{"formula": "Ta diffusion in bulk Cu", "xc": "RPBE", "remark": "the same calculation in r2SCAN missed its lab check", "excess energy of Ta on a substitutional site over the most favorable Ta configuration there [eV]": 0.00, "energy of the Ta–vacancy pair on the Cu lattice sites above the Ta ground-state configuration there [eV]": 0.97}
{"formula": "diffusion of tantalum in bulk rhodium", "xc": "RPBE", "remark": "the same calculation in r2SCAN missed its lab check", "excess energy of Ta on a substitutional site over the most favorable Ta configuration there [eV]": 0.00, "energy of the Ta–vacancy pair on the Rh lattice sites above the Ta ground-state configuration there [eV]": 1.59}